According to r2SCAN with HSE06 band edges, a native nitrogen interstitial in Hf3O3N2 (Cm) has an E_ZPL (electron capture, initial charge 0) of 2.60 eV, a Franck-Condon shift d_FC for capture of an electron by a center of charge 0 of 1.08 eV, a mean phonon energy ħω for electron capture at q = 0 of 76 meV, a S (Huang–Rhys, lower bound) for e⁻ capture at q = 0 of 14.2, a classical activation energy for non-radiative electron capture by a centre of charge 0 of 0.54 eV and a luminescence band maximum for radiative capture of an electron by the defect with charge 0 of 1.53 eV. According to hybrid DFT (HSE06), Fe on Sr's site in β-Sr2SiO4 (P21/c) (site 4e at 0.31 0.16 0.08) has a ZPL for capture of a valence-band hole (initial charge state -1) of 4.45 eV, an E_rel (h⁺ capture at q = -1) of 1.39 eV, an average phonon energy ⟨ħω⟩ for hole trapping at a defect of charge -1 of 56 meV, a classical activation barrier to radiationless hole capture at a centre of charge -1 of 1.69 eV, a PL band maximum ħω_max for radiative capture of a VBM hole in charge state -1 of 3.06 eV and an emission bandwidth at 300 K for hole capture by a center of charge -1 of 0.74 eV. At the r2SCAN with HSE06 band edges level, a nitrogen-for-sulfur substitution in AcSF (P4/nmm) (remark: further charges may be stable) shows a ZPL for capture of a valence-band hole (initial charge state -1) of 1.60 eV, an E_rel (h⁺ capture at q = -1) of 0.94 eV, an average phonon energy ⟨ħω⟩ for hole trapping at a defect of charge -1 of 23 meV, a lower limit of the Huang-Rhys parameter for hole capture at q = -1 of 40.7, a classical activation barrier to radiationless hole capture at a centre of charge -1 of 0.12 eV and a PL band maximum ħω_max for radiative capture of a VBM hole in charge state -1 of 0.66 eV. At the r2SCAN+rVV10 with HSE06 band edges level, a europium-for-magnesium substitution in SnMgAsP (I212121) shows an E_ZPL (electron capture, initial charge +1) of 1.20 eV, a Franck-Condon shift d_FC for capture of an electron by a center of charge +1 of 0.20 eV, a mean phonon energy ħω for electron capture at q = +1 of 17 meV, a S (Huang–Rhys, lower bound) for e⁻ capture at q = +1 of 11.5, a classical activation energy for non-radiative electron capture by a centre of charge +1 of 1.26 eV and a luminescence band maximum for radiative capture of an electron by the defect with charge +1 of 1.00 eV.